Computed values

| compound | space group | case | method | result |
|---|---|---|---|---|
| monoclinic HfO2 | P21/c | Sr on Hf's site next to interstitial Cu, charge +2, spin 1/2, about C1 symmetry, nucleus: O with 2 Hf at 2.04 to 2.08 Å, 1 O at 2.09 Å and 1 Sr at 2.37 Å, with the most spin | DD-PBE0 on HSE06 geometries | ¹⁷O isotropic hyperfine coupling constant -48.7 MHz; ¹⁷O anisotropic HFCC A_aniso (A∥ = A_iso + 2A_aniso) -92.4 MHz; C_Q(¹⁷O) -9.41 MHz; spin density integrated over the atom's Voronoi cell 0.564 electrons |
| monoclinic ZrO₂ | - | defect pair of a Cl dopant on an O site and an Al dopant on a Zr site, charge -1, spin 1/2, on the O site with 3 Zr at a mean 2.09 Å, about C1 symmetry, nucleus: O with 4 Zr at 2.12 to 2.30 Å, 2.12 Å from the atom with the most spin | HSE06 hybrid DFT | ¹⁷O isotropic hyperfine coupling constant 1.20 MHz; ¹⁷O anisotropic HFCC A_aniso (A∥ = A_iso + 2A_aniso) -6.53 MHz; C_Q(¹⁷O) 0.29 MHz; quadrupolar asymmetry parameter η_Q 0.87; spin density integrated over the atom's Voronoi cell 0.073 electrons; N_p↑ − N_p↓ in the atom's PAW sphere 0.015 electrons |